Within DFT (r2SCAN), F on O's site in amorphous InGaZnO4 (remark: a learned potential made the glass; not checked against measurements) is found to have a std. dev. of ΔEr among sites (O vacancy filling, reactant ½F₂, charge state 0 to +1, Fermi level at the CB minimum) of 0.39 eV and a std. dev. of ΔEr among sites (O vacancy filling, reactant ½F₂, charge state +2 to +1, Fermi level at the CB minimum) of 0.46 eV.
N on O's site in amorphous In-Ga-Zn oxide (In:Ga:Zn = 4:2:3) was studied in HSE06 (relaxed in HSE06) (remark: a learned potential made the glass; not checked against measurements, and a related check on crystals missed; the sites that gave a value needn't be typical), where its std. dev. of ΔEr among sites (O vacancy filling, reactant ½N₂, charge state +2 to -1, Fermi level at the CB minimum) equals 0.80 eV.